First-principles data

[r2SCAN ΔSCF] amorphous HfO2 between TiN(001) electrodes with 5.2 more O per nm², N atom (bonded to 5 Ti at 2.05 to 2.18 Å; 3.4 Å from the defect's centre; in the electrode's outer plane) at Mg on Hf's site (3.1 Å into the amorphous HfO2 from the electrode's outer plane) in a stack (remark: atoms' shifts narrowly missed their lab check; one small model of the interface; the stack has a lower, rebuilt form): core-level N 1s binding energy (from the Fermi level, calibrated to one measured line) = 396.31 eV, core-level N 1s binding-energy shift (relative to the mean line inside the electrode without the defect) = -0.98 eV